MnCoAl12 (Amm2), neutral Al vacancy (next to 10 Al and 1 Mn), 42-atom cell, from the pure elements / r²SCAN+rVV10 / formation energy: 0.55 eV